Simulation summary

According to evGW0@r2SCAN, RbLi₂BiBr₃Cl₃ (P1, triclinic) ((100) plane strained biaxially by -1%) has a calculated smallest direct gap of 6.040 eV. According to rVV10, K2PtF4 (P4/mmm) has a calculated smallest direct gap of 1.671 eV.